Simulation summary

rev-vdW-DF2 predicts that SiH2Cl* on Si-terminated tetragonal WSi2(112) with O* preadsorbed at 12.9 nm⁻² (1.24 nm² cell) (remark: the surface itself rearranges; may include a further rebuilding of the surface) has a minimum Si-Si bond length between adsorbate and surface of 2.42 Å, a r_max(Si–H), adsorbate-internal bonds of 1.57 Å and a Si–Cl bond length in the adsorbate of 2.06 Å.
rev-vdW-DF2 predicts that SiCl3* on NiSi2(111) (Si-terminated) with 5.2 Cl per nm² pre-adsorbed (1.15 nm² cell) has a minimum Si-Si bond length between adsorbate and surface of 2.40 Å and a r_max(Cl–Si), adsorbate-internal bonds of 2.08 Å.
rev-vdW-DF2 gives SiH3 on CO-covered, Si-terminated Mo3Si(110) (CO coverage 3.0 nm⁻²) (1.35 nm² cell) a minimum Si-Si bond length between adsorbate and surface of 2.49 Å, a shortest interfacial Si–Mo bond, adsorbate Si to surface Mo of 2.50 Å, a shortest interfacial H–Mo bond, adsorbate H to surface Mo of 1.80 Å and a r_max(Si–H), adsorbate-internal bonds of 1.77 Å.
rev-vdW-DF2 gives SiH2CH3* on NbSi2(10-12) (Si-terminated) with 16.3 F per nm² pre-adsorbed (1.53 nm² cell) (remark: the surface itself rearranges; the layer rearranges into a higher form than its reference, and a lower one may exist; the layer has a lower arrangement that the search missed; may include a further rebuilding of the surface) a minimum Si-Si bond length between adsorbate and surface of 2.45 Å, a r_max(C–H), adsorbate-internal bonds of 1.10 Å, a C–Si bond length in the adsorbate of 1.87 Å and a Si–H bond length in the adsorbate of 1.49 Å.